Calculations on V_O with NH added near the interface of o-HfO2(100) on a-SiO2 (at a depth of 0.3 Å in orthorhombic HfO2, measured from interface 1) with r2SCAN meta-GGA (remark: one site in one model; shallow levels aren't counted; the passivant doesn't stay bonded at the defect; includes a wider rearrangement of the stack; a more oxidized form may be more stable; its depth differs with its charge) yield a stable charge with the Fermi level at the VBM of orthorhombic HfO2 of 4 e and a stable charge with the Fermi level at the CBM of orthorhombic HfO2 of 0.00 e.